Simulation summary

Within GGA-PBE, CoNiSi2 (space group P2_1) (remark: doubtful: it includes the strain energy of another functional's geometry) is found to have a formation enthalpy of -0.5 eV atom⁻¹.
A two-dimensional structure of SnGeBi4Te8 (space group C2/m) (1 layer) was studied in rev-vdW-DF2, where its formation enthalpy equals -0.2 eV atom⁻¹.
Within r2SCAN meta-GGA, NbGeCSi (space group P3m1) (remark: doubtful: it includes the strain energy of another functional's geometry) is found to have a formation enthalpy of 0.1 eV atom⁻¹.
Within GGA-PBEsol, HfTiGe2O8 (space group Pm) is found to have a formation enthalpy of -2.4 eV atom⁻¹.
Within optB88-vdW, In2GaAl3As6 (space group Cm) is found to have a formation enthalpy of -0.4 eV atom⁻¹.
Within PET-OMAD-S (machine-learned potential), In3Al2N5 (space group Cm) is found to have a formation enthalpy of -0.6 eV atom⁻¹.
In2Al2P3As (space group Pm) was studied in GGA-PBEsol, where its formation enthalpy equals -0.3 eV atom⁻¹.
Within GGA-PBEsol, MnFeNi2 (space group I-4m2) (remark: doubtful: it includes the strain energy of another functional's geometry) is found to have a formation enthalpy of 0.1 eV atom⁻¹.